DFT (r2SCAN) run on near-interface W_Zn in an a-HfO₂/a-InGaZn₄O₇ stack, within non-crystalline HfO₂, 0.3 Å from interface no. 1 (remark: one site in one model; shallow levels aren't counted; includes a wider rearrangement of the stack) finished: lowest-formation-energy charge state across the whole amorphous InGaZn₄O₇ band gap = 4 e
DFT (PBEsol) run on GaN(0001) with H₂O on one quarter of the topmost Ga atoms and OH on all the others, band of the O-H stretch of OH bonded to Ga (2 modes per cell), slab model with a cell area of 1.0 nm² (remark: not checked against measurements; the slab has an unscreened polarization field; another conformer than in r2SCAN+rVV10) finished: infrared intensity per cell for polarization perpendicular to the surface = 13 km/mol
optB88-vdW//rev-vdW-DF2 run on SiF₃CH₃* → CH₃* + SiF₃* on the Si-terminated ZrSi₂(021) surface (c < a < b) (remark: the same calculation in rev-vdW-DF2 missed its lab check) finished: forward activation barrier from the adsorbed reactant = 1.52 eV, TS energy vs. gas-phase reactant = 1.15 eV
rev-vdW-DF2 run on cluster of 4 gold atoms on hydroxylated monoclinic HfO₂(1̄11) with terminal and bridging OH densities of 2.3 and 2.3 per nm², best structure from the search, no reaction with the substrate (remark: the same calculation in r2SCAN+rVV10 missed its lab check) finished: energy gain per atom on clustering of isolated adatoms (positive if clustering is favorable) = 1.37 eV, detachment energy of one atom to an isolated adatom = 2.38 eV, formation energy per atom relative to the bulk metal = 1.03 eV, energy released per atom on forming the adsorbed cluster from free gas-phase atoms (positive if exothermic) = 2.34 eV, fragmentation energy, N → 2 + 2 atoms, both fragments adsorbed = 0.59 eV